Calculated properties

According to r²SCAN, GeO$_{5}$Sr$_{3}$ (I4/mcm, no. 140) has a density of 5.19 g/cm³, an energy above competing phases of 24 meV/atom and a cohesive energy of 5.38 eV/atom.